Computed values

Ti3GeSi5 (No. 5)
functional: RPBE
adsorption energy of N by RPBE: -1.20 eV

V5O4(010) slab (No. 12)
functional: RPBE
adsorption energy of N by RPBE: -2.07 eV

Be2Al3As3Te2(010) slab (No. 44)
functional: RPBE
adsorption energy of N by RPBE: 1.29 eV

Ba2CBi(110) slab (No. 122)
functional: RPBE
remark: relaxed again to a volume 8% larger than its try's
adsorption energy of N by RPBE: -0.72 eV